First-principles data

With r2SCAN, we obtain for Mg at the Σ11 (113)[11̄0] STGB of Ir (fcc) (substituted for Ir, areal solute concentration 2.72 atoms/nm²) a shortest Mg-Ir contact of 2.74 Å, a QTAIM (Bader) atomic charge of the Mg solute of 1.65 e and an expansion normal to the boundary relative to the clean boundary of 0.02 Å.